Computed values

Crystal & Case & Functional & Remark & Result \\
\hline
clean tantalum (110) surface & reaction Ti(NMe2)3* → Ti(NMe2)2* + NMe2* (further dissociation; following Ti(NMe2)4 → Ti(NMe2)3* + NMe2*; the grafted Ti is bonded to three Ta of the surface), 1.23 nm² cell & r2SCAN+rVV10 & a structure isn't fully relaxed; the starting surface has a lower form & zero-point correction to the activation barrier -0.07 eV; zero-point correction to the reaction energy -0.06 eV \\
InP(110) clean surface & reaction N2H4 → NHNH2* + H* (dissociative adsorption), 1.47 nm² cell & r2SCAN+rVV10 & - & zero-point correction to the activation barrier (from the adsorbed state) -0.18 eV; zero-point correction to the transition-state energy (relative to the separated reactants) -0.11 eV; zero-point correction to the adsorption energy before reaction 0.07 eV; zero-point correction to the reaction energy (from the separated reactants to the product) -0.06 eV \\
amorphous Si3N4 with NH2 and NH surface densities of 4.3 and 4.3 nm⁻² & etch step (*N)2SiF2 + HF(g) → (*N)SiF3 + *NH (HF breaking the Si-N back bond; once the site has reacted with 1 HF), at the Si that starts bonded to F at 1.59, F at 1.60, N at 1.72 and N at 1.73 Å, whose 1.72 Å bond breaks, 1.16 nm² cell & r2SCAN+rVV10 & one patch of a glass that a learned potential made; one site of one small amorphous model; the surface is metastable, as it has a lower form & zero-point correction to the activation barrier (from the adsorbed state) -0.06 eV; zero-point correction to the transition-state energy (relative to the separated reactants) 0.00 eV; zero-point correction to the adsorption energy before reaction 0.07 eV \\
hydroxylated monoclinic ZrO2 (-111) with a bridging OH density of 4.5 nm⁻² & reaction O-AlMe(OiPr)* + H2O → O-Al(OH)(OiPr)* + CH4 (co-reactant's ligand exchange; following O-H* + AlMe2(OiPr) → O-AlMe(OiPr)* + CH4; the grafted Al is bonded to two O of the surface), 1.33 nm² cell & r2SCAN+rVV10 & - & zero-point correction to the activation barrier (from the adsorbed state) -0.09 eV; zero-point correction to the transition-state energy (relative to the separated reactants) 0.01 eV; zero-point correction to the reaction energy (from the separated reactants to the separated products) 0.07 eV \\
Ge(111), with one H on each top Ge atom & etch step (*Ge)3Ge(NH2) + HCl(g) → (*Ge)2GeCl(NH2) + *GeH (HCl breaking the Ge-Ge back bond), 1.25 nm² cell & r2SCAN+rVV10 & - & zero-point correction to the activation barrier (from the adsorbed state) -0.17 eV; zero-point correction to the transition-state energy (relative to the separated reactants) -0.02 eV; zero-point correction to the reaction energy (from the separated reactants to the product) 0.06 eV \\
hydrogen-terminated 4H-SiC(11-20) surface & reaction SiH4(g) + H* → SiH3* + H2(g) (exchange with a surface group; the molecule's Si atom gives one of its own H atoms to the leaving group, and takes the surface's) at a surface Si atom, 1.07 nm² cell & r2SCAN+rVV10 & the saddle covers only part of the step & zero-point correction to the activation barrier (from the adsorbed state) -0.12 eV; zero-point correction to the transition-state energy (relative to the separated reactants) -0.09 eV \\
LaF3(0001) surface & ligand transfer F* + SOCl2 → Cl* + SOFCl, which hands Cl to a top La atom (originally bonded to 9 F), 1.33 nm² cell & r2SCAN+rVV10 & - & zero-point correction to the activation barrier (from the adsorbed state) -0.02 eV; zero-point correction to the transition-state energy (relative to the separated reactants) 0.01 eV; zero-point correction to the adsorption energy before reaction 0.03 eV; zero-point correction to the reaction energy (from the separated reactants to the separated products) 0.02 eV \\
(100) surface of Si0.5Ge0.5 in the 2×1 reconstruction with one H at each end of every dimer & etch step (*Ge)(*Si)Ge(OH)2 + H2O(g) → (*Ge)Ge(OH)3 + *SiH (H2O breaking the Ge-Si back bond; once the site has reacted with 1 H2O), at the Ge that starts bonded to O at 1.79, O at 1.80, Si at 2.40 and Ge at 2.44 Å, whose 2.40 Å bond breaks, 1.22 nm² cell & r2SCAN+rVV10 & one random arrangement of the alloy & zero-point correction to the activation barrier (from the adsorbed state) -0.05 eV; zero-point correction to the transition-state energy (relative to the separated reactants) 0.06 eV; zero-point correction to the adsorption energy before reaction 0.11 eV; zero-point correction to the reaction energy (from the separated reactants to the product) 0.00 eV \\
OH-terminated SiO2(101) (α-cristobalite, single silanols, 4.9 OH nm⁻²) & etch step (*O)3SiF + Cl2(g) → (*O)2SiClF + *OCl (Cl2 breaking the Si-O back bond), 1.63 nm² cell & r2SCAN+rVV10 & - & zero-point correction to the activation barrier (from the adsorbed state) -0.05 eV; zero-point correction to the transition-state energy (relative to the separated reactants) -0.03 eV; zero-point correction to the adsorption energy before reaction 0.02 eV; zero-point correction to the reaction energy (from the separated reactants to the product) 0.02 eV \\
clean (110) surface of GaAs & reaction H2O(g) → OH* + H* (dissociative adsorption; OH goes to the Ga atom and H to the As atom) at two bonded surface atoms (bare Ga and bare As), 1.35 nm² cell & r2SCAN+rVV10 & - & zero-point correction to the activation barrier (from the adsorbed state) -0.19 eV; zero-point correction to the transition-state energy (relative to the separated reactants) -0.09 eV; zero-point correction to the adsorption energy before reaction 0.10 eV; zero-point correction to the reaction energy (from the separated reactants to the product) -0.03 eV \\
CuCl(110) surface & ligand transfer Cl* + Sn(acac)2 → acac* + SnCl(acac), which hands acac to a top Cu atom (originally bonded to 3 Cl), 1.60 nm² cell & r2SCAN+rVV10 & the saddle may be that of another motion; the whole slab distorted, so it may not be the real surface & zero-point correction to the activation barrier (from the adsorbed state) -0.02 eV; zero-point correction to the transition-state energy (relative to the separated reactants) -0.01 eV \\
diamond(100)-(2×1), with one H on each dimer atom & etch step (*C)2(*CH)CH + H2O(g) → (*C)(*CH)CH(OH) + *CH (H2O breaking the C-C back bond), 1.01 nm² cell & r2SCAN+rVV10 & - & zero-point correction to the activation barrier (from the adsorbed state) -0.01 eV; zero-point correction to the transition-state energy (relative to the separated reactants) 0.00 eV; zero-point correction to the adsorption energy before reaction 0.01 eV; zero-point correction to the reaction energy (from the separated reactants to the product) 0.21 eV \\